We ran r2SCAN+SOC on substitutional arsenic on the silicon site (site 4 of 4) in NbW3Si8 in No. 123 (1 out of 32) and found that its substitution energy is 0.3 eV.